First-principles data

N12 run on RuPtZnAl in F4̄3m, no. 216 (remark: without LO-TO splitting) finished: highest optical phonon frequency at Γ = 278 cm-1
PBEsol run on IrNi in Pmmn, no. 59 finished: volume = 12 Å^3/atom